## monoclinic HfO2 (P21/c), interstitial Ir, charge 0, spin 1/2, about C1 symmetry, nucleus: O with 3 Hf at 2.05 to 2.18 Å and 1 Ir at 2.47 Å, 2.47 Å from the atom with the most spin
HSE results
remark: this charge is never the stable one
¹⁷O HFC principal value A_ii (lowest in magnitude): -49.4 MHz
oxygen-17 hyperfine interaction tensor eigenvalue with the middle absolute value: -49.6 MHz
principal component of A(¹⁷O) with the largest absolute value: -116 MHz
core-polarisation term of the isotropic ¹⁷O HFCC: 18.3 MHz

## a shorted capacitor of polar (Pca21) Hf0.5Zr0.5O2 (001) between O-ended RuO2(100) electrodes, 8 cation planes thick, ordered alloy, rutile RuO2 strained to fit the film, abrupt single-domain model, polarization counted from cubic fluorite, with 1/2 O removed and 1/2 N added for each outermost cation at its top interface, polarized away from the top interface
r2SCAN+rVV10 results
remark: the same calculation in HSE06 missed its lab check; an electrode reconstructed; sensitive to spin
E_C − E_F at the interface that the polarisation points away from: 2.94 eV
n-type Schottky barrier with polarisation pointing towards the interface: 1.95 eV
hole Schottky barrier height with polarization pointing away from the interface: 1.65 eV
p-type Schottky barrier with polarisation pointing towards the interface: 2.64 eV

## reaction Pt(MeCp)(CH3)3* + O* → Pt(cyclo[C(CH2)CHCHCHCH])(CH3)3* + OH* on Pt(111)
r2SCAN+rVV10//rev-vdW-DF2 results
remark: this method puts whole depositions too far uphill; an adsorbate's ring lies on the surface, and has nearly left its metal
reaction energy with each species adsorbed separately: -1.53 eV

## amorphous hydrogenated silicon-rich nitride (SiN:H) with 13 atomic percent hydrogen (simulation cell Si52N56H16), one H2 molecule
transition-state theory on rev-vdW-DF2 on r2SCAN+rVV10 geometries results
remark: not checked against measurements; the glass is a bond-switching model; uncertain by an order of magnitude or more; a real film may be far more permeable; in some cells what the saddle joins is unconfirmed, or a lower path may be missing, or the top is approximate, as no saddle converged
dilute-gas permeability at 25 °C (log10 of the value in mol/(m s Pa), median of 5 cells): -41.7
dilute-gas permeability at 200 °C (log10 of the value in mol/(m s Pa), median of 5 cells): -31.2
dilute-gas permeability at 400 °C (log10 of the value in mol/(m s Pa), median of 5 cells): -25.9

## CO-precovered Mo(110) (9.1 CO per nm²) with adsorbed Mo(C6H6)(CO)3, cell cross-section 1.75 nm^2
rev-vdW-DF2 results
net QTAIM charge on the adsorbate: -2.07 e
adsorption-induced work function change: -1.03 eV
top harmonic vibrational frequency of the adsorbed species: 3128 cm⁻¹

## α-aluminum oxide, Ca–La complex (Ca(Al)–La(Al)), charge 0, spin 1/2, about C1 symmetry, nucleus: La with 10 O at 2.14 to 2.99 Å, part of the defect, 4.09 Å from the atom with the most spin
DD-PBE0 on HSE06 geometries results
Voronoi spin population of the atom: 0.030 electrons

## wurtzite beryllia, O-site N (N(O)), uncharged, spin magnetic moment 1 μ_B
PBEsol (partly with r2SCAN force constants) + T-matrix results
remark: not checked against measurements; leaves out scattering by the defect's spin or reorientation
f_res,min from the phonon scattering phase shifts, sharp or broad resonance: 5.5 THz

## amorphous multicomponent oxide with In, Ga and Zn cations in a mole ratio of 2:1:3, In atom (with a share of the trapped electrons; neighbours O at 2.15, 2.22, 2.23 and 2.39 Å; nearest metal Zn at 2.69 Å; 3.71 Å from the defect) at an O vacancy (charge 0; the missing O was bonded to 3 In and 1 Zn; nearest metals In at 2.2 Å, In at 2.3 Å, Zn at 2.4 Å, Zn at 3.2 Å and Zn at 3.2 Å)
r²SCAN results
remark: such values missed their lab check, which had only other elements; a learned potential made the glass; it may ionize in a larger cell; includes a lasting rearrangement of the glass
nuclear quadrupole interaction constant C_Q(¹¹⁵In): -244 MHz
quadrupolar asymmetry parameter η_Q: 0.72